| crystal | symmetry | method | remark | alloy formation enthalpy from the I4/mmm parent compounds Au3Mg4 and Au3Cu4 [meV/atom] |
|---|---|---|---|---|
| tetragonal Cu2Mg2Au3 | I4mm, no. 107 | PET-MAD-S 1.6 (machine-learned potential) | doubtful: the cell and its end members may not have kept one structure | -38.62 |
| orthorhombic Cu3Mg5Au6 | Amm2, no. 38 | hybrid DFT (HSE06) | doubtful: it includes the strain energy of another functional's geometry | -19.33 |